First-principles data

| Compound | System | Functional | Remark | Isotropic ⁸⁷Sr hyperfine coupling a [MHz] | Axial ⁸⁷Sr hyperfine coupling b (A∥ = a + 2b) [MHz] |
|---|---|---|---|---|---|
| A-lanthanum oxide | H_i–Sr_La center, charge -1, spin 1/2, about Cs symmetry, nucleus: Sr with 7 O at 2.44 to 2.87 Å and 1 H at 2.71 Å, part of the defect, 2.71 Å from the atom with the most spin | PBEsol on HSE06 geometries | this charge is never the stable one; the isotropic part lacks core polarization | 2.48 | -0.04 |
| monoclinic zirconia | Sr_Zr–Nb_Zr center, charge 0, spin 1/2, about C1 symmetry, nucleus: Sr with 7 O at 2.34 to 2.47 Å, part of the defect, 2.38 Å from the atom with the most spin | HSE06 hybrid DFT | this charge is never the stable one; the isotropic part lacks core polarization | -16.0 | -5.05 |